Within DFT (PBEsol), ZnHfN₂ (I4̄2d, #122) is found to have a lowest optical phonon at the zone centre (negative if imaginary) of 130.7 cm⁻¹, a mean electronic relative permittivity of 6.847, a mean lattice thermal conductivity at 300 K of 19.11 W/(m K), a lattice thermal conductivity across the c axis at 300 K of 18.53 W/(m K), a lattice thermal conductivity along the c axis at 300 K of 20.28 W/(m K) and a mean lattice thermal conductivity at 300 K with a single isotope of each element of 20.14 W/(m K).
Within HSE06 hybrid DFT, HfTa₂WO₁₀ (P4mm, #99) (+5.4% shear strain between [110] and [001]) is found to have a lowest optical phonon at the zone centre (negative if imaginary) of 48.06 cm⁻¹.
Within DFT (PBEsol), Rh3PtGa2 (P2/m) (+2% biaxial strain in the (001) plane) is found to have a lowest optical phonon at the zone centre (negative if imaginary) of 67.22 cm⁻¹.
Within r2SCAN meta-GGA, SrZnO2 (R-3m) is found to have a lowest optical phonon at the zone centre (negative if imaginary) of 118.4 cm⁻¹, a mean electronic relative permittivity of 3.189, a long-wavelength refractive index (mean over directions) of 1.786 and a birefringence (extraordinary less ordinary index) of 0.142.